Calculated properties

HSE run on Au6LiAg (space group Cmmm), -1.5% axial strain in the [010] direction finished: calculated band gap Eg = 0.00 eV
r²SCAN+D3(BJ) run on KSnFI2 (space group P21/m), -1.5% biaxial strain in the (001) plane (remark: without LO-TO splitting) finished: highest Γ-point phonon frequency = 406 cm⁻¹
r²SCAN run on Sr2As2O2TeSe2 (space group C2/m) finished: heat of formation = -1.52 eV per atom
HSEsol+SOC run on PbSnSSe (space group P2/m), +1.6% equibiaxial strain in (010), other strain components zero finished: strain energy = 7.476 meV/atom, mean in-plane stress (negative in compression) = 2.090 GPa
GGA-PBEsol run on La3YSc4Sb4 (space group I4mm), +3.6% shear strain between [001] and [100] finished: lowest optical phonon frequency at Γ (imaginary shown as negative) = 71.21 cm⁻¹
SCAN+rVV10 run on Mg4SO3 (space group Amm2) finished: excess enthalpy over a mechanical mixture of P42/mnm MgS and P42/mnm MgO = 123.8 meV/atom
HSE06+D3(BJ) run on Ga2SeS4 (space group C2/m) finished: calculated band gap Eg = 2.26 eV
r²SCAN run on V3Zn6Al2Ga (space group C2/m), at 6 GPa (remark: without LO-TO splitting) finished: highest Γ-point phonon frequency = 380 cm⁻¹
PET-OMat-S (machine-learned potential) run on Cd3HgTl4Cl4 (space group I-42m), biaxially strained by -1.2% in the (001) plane finished: strain energy = 0.839 meV/atom, mean in-plane stress (negative in compression) = -0.373 GPa
GGA-PBEsol run on TiSiC2 (space group R3m) (remark: without LO-TO splitting) finished: highest Γ-point phonon frequency = 753 cm⁻¹
r²SCAN run on Ti2Sn (space group P63/mmc), under 8 GPa finished: volumetric change = -5.613 %
RPA@r²SCAN run on ZrS (space group P-62m) finished: heat of formation = -1.59 eV per atom
r²SCAN run on BaZnOS (space group P63mc) finished: heat of formation = -2.01 eV per atom
TM run on SrCdSSe (space group R3m) finished: conduction-band effective mass = 0.18 m0
GGA-PBEsol run on SrZnOTe (space group Cmc21) finished: static k value = 12.3
PET-OMAD-S (machine-learned potential) run on Ti2AuB2 (space group Cmmm) finished: lowest optical phonon frequency at Γ (imaginary shown as negative) = 132.1 cm⁻¹
GGA-PBEsol run on Ba2AgAs (space group Fm-3m) finished: lowest optical phonon frequency at Γ (imaginary shown as negative) = 71.68 cm⁻¹, linear birefringence (e-ray index minus o-ray index) = 0.000
GGA-PBEsol run on HfTiSi2S8 (space group I-4m2) finished: hole effective mass (harmonic mean over directions) = 0.964 m0, Hill-averaged shear modulus GH = 45.78 GPa, modulus of elasticity (Hill average) = 117.8 GPa, highest Γ-point phonon frequency of the simulation cell = 597.7 cm⁻¹, Poisson's ratio from the Hill-averaged bulk and shear moduli = 0.287, longitudinal acoustic velocity (polycrystalline average) = 6.359 km s⁻¹
HSE run on Mg4TaNbN6 (space group C2) finished: average distance between Ta and its 5 nearest neighbours = 2.032 Å, average distance between Nb and its 5 nearest neighbours = 2.032 Å
vdW-DF-cx run on Ag4Al3 (space group Immm), +2% biaxial strain in the (001) plane, other dimensions held finished: mean density of states in a window of roughly ±0.2 eV centred on EF = 0.283 states/eV per atom
GGA-PBEsol run on Ba2MgS2Br2 (space group I4/mmm), biaxially strained by +2% in the (100) plane finished: volume per atom = 29.1 Å^3/atom
HSE run on Mg2PbSiSb4 (space group I-4) finished: calculated minimum direct band gap = 0.848 eV
r²SCAN run on MoPdNi2Ge2 (space group P4mm), -1% uniaxial strain along [001] finished: lowest optical phonon frequency at Γ (imaginary shown as negative) = 98.24 cm⁻¹
GAM run on antiperovskite Sr3NSb (space group Pm-3m), -1% biaxial strain in the (001) plane finished: strain energy = 2.364 meV/atom, mean in-plane stress (negative in compression) = -0.971 GPa
GGA-PBEsol run on RuP4 (space group C2221) finished: hole effective mass (harmonic mean over directions) = 0.353 m0, Hill-averaged shear modulus GH = 111.0 GPa, modulus of elasticity (Hill average) = 271.6 GPa, Poisson's ratio from the Hill-averaged bulk and shear moduli = 0.224, longitudinal acoustic velocity (polycrystalline average) = 7.976 km s⁻¹
r²SCAN+SOC run on RbAgPbF6 (space group P312) finished: heat of formation = -2.12 eV per atom
r²SCAN run on ordered Ca0.75Sr0.25O (space group Cmmm) finished: lowest optical phonon frequency at Γ (imaginary shown as negative) = 144.3 cm⁻¹, directionally averaged lattice thermal conductivity κL at 300 K = 10.76 W/m-K, orientation-averaged phonon thermal conductivity at 300 K for isotopically pure material = 10.86 W/m-K
HSE run on Ga2AlBAs4 (space group R3m) finished: calculated minimum direct band gap = 0.803 eV, hole effective mass (harmonic mean over directions) = 0.169 m0
vdW-DF-cx run on WMo2O8 (space group P-3m1) finished: volume per atom = 14.6 Å^3/atom
GGA-PBEsol run on ScSbSe3 (space group P21/m) finished: heat of formation = -0.96 eV per atom
HSE03+SOC run on In4NSb3 (space group Pmm2) finished: mean density of states in a window of roughly ±0.2 eV centred on EF = 0.074 states/eV per atom
r²SCAN run on ScAgSSe (space group R-3m) finished: heat of formation = -1.27 eV per atom